When NdIrInAl3Ga (Fmmm) is calculated with SevenNet-l3i5 (machine-learned potential) (remark: not the ground state), the E_f is -0.6 eV/atom.